DFT results

| formula | symmetry | functional | bulk modulus [GPa] |
|---|---|---|---|
| Cu₂₇Se₁₆ | P2 | DFT (r2SCAN) | 82 |